Calculated properties

[r2SCAN] wurtzite zinc(II) selenide (P6₃mc): vibrations' share of the magnesium compound's zinc blende above its rock salt, at 1000 K = 22 meV per formula unit